First-principles data

short-circuited Rh(111)/Hf0.5Zr0.5O2(111)/Rh(111) capacitor with the film in the ferroelectric Pca2_1 phase, 6 cation planes thick, ordered alloy, fcc Rh strained to fit the film, abrupt single-domain model, polarization counted from cubic fluorite, with 1/2 O added for each outermost cation at its top interface, polarized away from the top interface / PBEsol on r2SCAN+rVV10 geometries (remark: the same calculation in HSE06 missed its lab check) / Φ_n (P pointing away from the interface) 2.30 eV / electron Schottky barrier height with polarization pointing toward the interface 1.94 eV / E_F − E_V at the interface that the polarisation points away from 1.70 eV / p-type SBH (polarization into the interface) 2.06 eV